DFT results

[PBEsol] SrIn5 (P6/mmm), neutral O interstitial, 36-atom cell (remark: doubtful): density of electronic states g(E) within roughly 0.4 eV on either side of the Fermi level = 0.485 states/eV per atom
[HSEsol] Mn5Si3 (P63/mcm, #193), iron replacing manganese (Fe_Mn) (15-fold site), 1/20 substitution (remark: doubtful: the cell isn't fully relaxed): density of electronic states g(E) within roughly 0.4 eV on either side of the Fermi level = 0.273 states/eV per atom
[PBEsol] Pd7BiAs2 (Fmmm), neutral Pd-on-As antisite, 30-atom cell: density of electronic states g(E) within roughly 0.4 eV on either side of the Fermi level = 0.508 states/eV per atom
[HSE12] HfMoRhZr (P4mm, #99): density of electronic states g(E) within roughly 0.4 eV on either side of the Fermi level = 0.557 states/eV per atom
[r2SCAN] CdHf4Y4Zn7 (C2/m, #12), dopants far apart: density of electronic states g(E) within roughly 0.4 eV on either side of the Fermi level = 0.630 states/eV per atom, pair interaction energy (negative = attractive) = -0.012 eV
[r2SCAN+SOC] Hf6TiC7 (R-3m): density of electronic states g(E) within roughly 0.4 eV on either side of the Fermi level = 0.126 states/eV per atom
[revTPSS] Ge5NbSi3Ti3 (P2, #3), neutral niobium antisite on the germanium site (Nb_Ge) (next to 8 Ge, 2 Nb, 1 Si and 3 Ti), 36 atoms/cell: density of electronic states g(E) within roughly 0.4 eV on either side of the Fermi level = 0.382 states/eV per atom
[HSE06] YGa2Sb (P4/mmm), Sn substituting for Sb, 1 in 8: density of electronic states g(E) within roughly 0.4 eV on either side of the Fermi level = 0.322 states/eV per atom